First-principles data

According to RPBE on rescaled r²SCAN geometries, the Mn-Ti pair (Mn on Al's site and Ti on Al's site) in Al [Fm-3m] (108-site supercell) (remark: the same calculation in r2SCAN missed its lab check on indium's pairs in Cu and Ag; may not be converged with the k-mesh) has a binding energy of the lowest-energy configuration found (positive = attractive) of 0.049 eV.
According to ωB97M-V/C-PCM//B3LYP-D4, Si-H bond oxidation by H2O2 together with HCl in water, with the SiH2(SiH3)-H cluster representing silicon (one-step oxidation by 1 molar preassociated etchant with 3 added explicit waters) (remark: this method missed its lab check; the change with temperature is unreliable; probably too high, as this functional overestimates saddles with a long O-O bond) has a base-10 logarithm of the per-bond Eyring rate in s⁻¹ at 80 °C and a pre-associated etchant concentration of 1 mol L⁻¹ of -9.6.
At the r²SCAN+rVV10 level, the reaction O-H* + GaEt3 → O-GaEt2* + C2H6 (first ligand exchange) on a-InGaZnO4 at a surface coverage of 6.9 OH/nm² (1.16 nm² surface cell) (remark: not checked against measurements; one patch of a glass that a learned potential made) shows a reactant E_ad (negative for exothermic adsorption) of -1.58 eV, a reaction energy with reactants and products at infinite separation of -2.32 eV, a reaction energy from separated reactants to separated products at the most favorable site found of -2.37 eV, an energy change on going from infinitely separated reactants to surface-bound products, before any desorb of -2.66 eV and a desorption energy of the gas-phase product of 0.35 eV.
At the PBEsol ΔSCF on r²SCAN+rVV10 geometries level, a C atom (bonded to 3 H and Al; 0.3 Å below the adsorbate-free surface's top heavy atom) of intact adsorbed AlMe2(OiPr) on amorphous HfO2 surface at a coverage of 6.7 OH per nm² (areal coverage of 0.84 per square nanometer) (remark: not checked against measurements; one small patch, and a learned potential made the glass) shows a core-level C 1s binding-energy shift (relative to C bonded to 3 H and Al in gaseous AlMe2(OiPr), 1.95 Å from its heavy neighbour) of -2.39 eV.
According to r²SCAN+rVV10, SiF4 adsorbed on bare Cu(100) (coverage 0.99 per nm², intact) has an adsorption-induced deformation energy of the surface of 0.00 eV, an E_def(adsorbate) of 0.00 eV, an interaction energy of adsorbate and substrate frozen in their adsorbed geometries of -0.30 eV, a nonlocal correlation contribution to the adsorption energy (dispersion) of -0.19 eV, a ΔZPVE upon adsorption of 0.00 eV and a highest-frequency harmonic mode of the adsorbate of 1021 1/cm.
According to r2SCAN, S bound to the Ni vacancy in trinickel silicide (Ni3Si) [#221] (S coordinated by 11 Ni and 1 Si, one Si displaced from its lattice site onto the Ni sublattice) has a S vibrational energy ħω (lowest of three modes, frozen host lattice) of 16 meV, a S vibrational energy ħω (middle of three modes, frozen host lattice) of 25 meV and an energy of the highest of the three local vibrational modes of S in a frozen host lattice of 29 meV.
At the r²SCAN+rVV10 level, an MFM capacitor at V = 0 (film: Pca21 Hf0.5Zr0.5O2 (001), both electrodes: IrO2 (100) with O termination) (8 cation planes thick, ordered alloy, rutile IrO2 strained to fit the film, abrupt single-domain model, polarization counted from cubic fluorite, with 1 O added for each outermost cation at its top interface, polarized away from the top interface) (remark: not checked against measurements; the film became distorted at an interface) shows a zero-field surface-normal polarization of the local structure at mid-thickness (cubic fluorite taken as P = 0) of 29.4 μC/cm2, an electric flux density at the center of the film of 24.1 μC/cm2, an out-of-plane strain at the film centre with respect to bulk constrained to the same in-plane lattice of 0.7 % and an average out-of-plane polar cation–anion displacement in the bulk of 0.29 Å.
According to r²SCAN on HSE06 geometries, Nb on Ga's site in wurtzite GaN [P63mc] (charge 0, spin 1, about C3v symmetry, nucleus: Ga with 4 N at 1.93 to 1.95 Å, 3.24 Å from the atom with the most spin, mean of 6 alike) has a ⁶⁹Ga quadrupole coupling constant of -4.23 MHz and a spin density integrated over the atom's Voronoi cell of 0.013 electrons.